[r2SCAN+rVV10] an SnS-type monolayer of SnSe, at -2% biaxial strain, uniform polarization reversal at fixed lattice, s is the path length over all atoms (remark: not checked against measurements): energy relative to the start at s = 0.08 Å = 2.2 meV per 4-atom cell, energy relative to the start at s = 0.15 Å = 9.7 meV per 4-atom cell, energy relative to the start at s = 0.23 Å = 24.2 meV per 4-atom cell, energy relative to the start at s = 0.31 Å = 35.0 meV per 4-atom cell, energy relative to the start at s = 0.39 Å = 38.7 meV per 4-atom cell